{"formula": "rearranged form of amorphous Si3N4 with NH2 and NH", "case": "one impact of a neutral 25 eV H atom, incident along the normal, on a line that passes 1.12 Å from N 4.2 Å below the top and 0.41 Å from Si 5.2 Å below the top, slab at 0 K, depths below the host's highest atom, negative above it", "xc": "r2SCAN molecular dynamics", "remark": "one trajectory, not a mean; a learned potential made the glass", "projectile's kinetic energy 5.6 fs into the simulation [eV]": 24.85, "projectile's kinetic energy 6.5 fs into the simulation [eV]": 24.04, "projectile's kinetic energy 8.5 fs into the simulation [eV]": 6.47, "projectile's kinetic energy 13.1 fs into the simulation [eV]": 20.12, "projectile's kinetic energy 20 fs into the simulation [eV]": 20.42, "projectile's kinetic energy 26.2 fs into the simulation [eV]": 16.40}
{"formula": "hexagonal La2O3", "sg": "P-3m1", "case": "Co on La's site, net spin 4 μB at charge 0 and 3 μB at charge -1", "xc": "r2SCAN meta-GGA", "ΔQ (0/-1) [amu^½ Å]": 2.37, "largest shift in atomic position between the relaxed 0 and -1 charge states [Å]": 0.19}
{"formula": "the aqueous cleavage of the Si-Ge bond of Si(GeH3)(OH)2-GeH3 (a cluster model of SiGe) by OH⁻", "case": "1 further explicit water, etchant at 1 mol/L, associative path", "xc": "r2SCAN-D4/SMD//B3LYP-D4", "remark": "this method missed its lab check; the change with temperature is unreliable; with so few waters the barrier may be far off; ωB97M-V's barriers for Ge and SiGe are far above those from measured etch rates", "log10 k (Eyring, per bond, k in s⁻¹, 80 °C, 1 M etchant)": 4.6}
{"formula": "*SiF2I → *SiFI + *F on the Co/Si-terminated CoSi2(110) facet", "xc": "optB88-vdW//rev-vdW-DF2", "remark": "the same calculation in rev-vdW-DF2 missed its lab check", "forward barrier E_a,fwd, referenced to the adsorbed reactant [eV]": 0.84}
{"formula": "Si nitride Si-N bond cleavage by H2PO4⁻ (Si(NH2)F2-N(SiH3)2 cluster, aqueous phase)", "case": "3 additional explicit water molecules, 1 M etchant, associative mechanism", "xc": "ωB97M-V/C-PCM//B3LYP-D4", "remark": "this method missed its lab check", "G_rel of the 4th intermediate (adduct, 25 °C, separated reactants as reference) [kJ mol⁻¹]": -43.7, "G(TS5) − G(separated reactants) for H transfer at 25 °C [kJ mol⁻¹]": -15.8, "relative Gibbs energy of intermediate 5 (adduct, 25 °C, separated reactants = 0) [kJ mol⁻¹]": -38.2, "Gibbs energy ΔG of transition state 6 (silicon–nitrogen bond cleavage) at 25 °C referenced to the reactants at infinite separation [kJ mol⁻¹]": -11.9, "relative free energy of the product complex (PC) at 25 °C, with the sum of the isolated reactants set to zero [kJ mol⁻¹]": -54.6}
{"formula": "InAlP2(P-4m2):Si_P 1.56%, 3.4×10²⁰ cm⁻³", "case": "ordered alloy phase, periodic dopants in the neutral charge state, undoped r2SCAN lattice vectors, spin-orbit effects omitted", "xc": "TASK on r2SCAN geometries", "remark": "not checked against measurements; other states lie between the host-like edges; the band edge that is followed isn't the host's outermost in this method", "calculated bandgap shift upon doping, measured between the host-like band edges [eV]": -0.037}
{"formula": "gaseous CoCl2(thf)⁺", "case": "quintet, cation of: dichloro(tetrahydrofuran)cobalt", "xc": "ωB97X-D3(BJ)", "vibrational zero-point energy [eV]": 3.337}
{"formula": "AlN(10-10), with one NH2 on each top Al and one H on each top N", "case": "reaction N-AlEt2* + NH2 → N-AlEt(NH2)* + Et (ligand's substitution by a radical; following N-H* + AlEt3 → N-AlEt2* + C2H6; the grafted Al is bonded to one N and one NH2 of the surface), 0.93 nm² cell", "xc": "r2SCAN+rVV10", "r(Al-N), bond formed, in the product geometry [Å]": 1.84}
{"formula": "gas-phase dissociative electron attachment e⁻ + BH(iPr)2 → B(iPr)2 + H⁻", "xc": "r2SCAN-D4//ωB97X-D3(BJ)", "remark": "not checked against measurements", "thermodynamic energy threshold E_thr at 0 K [eV]": 3.53}
{"formula": "h-BN", "sg": "P6_3/mmc, no. 194", "case": "point defect B_N, total magnetic moment 1 μB for q = -1 and 0 μB for q = -2", "xc": "HISS", "remark": "one vibration describes it poorly; such values missed their lab check", "Huang–Rhys factor in charge state -1, starting from the geometry of charge state -2": 33, "effective phonon energy at charge -1, -1/-2 configuration coordinate [meV]": 39, "Huang–Rhys factor in charge state -2, starting from the geometry of charge state -1": 13, "effective phonon energy at charge -2, -1/-2 configuration coordinate [meV]": 65, "emission FWHM at 0 K for hole capture in charge state -2 [eV]": 0.57}
{"formula": "antipolar o-ZrO2 (Pbca) with 12.5% Al cation substitution compensated by 3.12% vacancies on the O sublattice", "case": "on a (001) polar-phase template at -2% epitaxial strain, in its own energetically favored orientation, one Zr28Al4O62 quasirandom configuration", "xc": "DFT-LDA", "remark": "not checked against measurements; the polar phase is strongly distorted", "energy above the polar Pca2_1 film [meV per formula unit]": 2.9}
{"formula": "ZrSiO4", "sg": "I41/amd", "case": "F on O's site next to interstitial H, charge 0", "xc": "r2SCAN meta-GGA", "Bader charge of one O atom 4.2 Å from the defect center [e]": -1.47, "Bader charge of one Zr atom 4.5 Å from the defect center [e]": 2.75, "Bader charge of one O atom 4.9 Å from the defect center [e]": -1.49}